Calculated properties

glassy InGaZnO4, O atom (neighbours Zn at 2.00 Å (which has 4 O), In at 2.15 Å (6 O), In at 2.16 Å (6 O), In at 2.20 Å (6 O)), defect-free quenched configuration #2
functional: HSE06 ΔSCF on r2SCAN geometries
remark: not checked against measurements; a learned potential made the glass
core-electron binding energy shift ΔCEBE of O 1s from the O mean in the defect-free film: -0.27 eV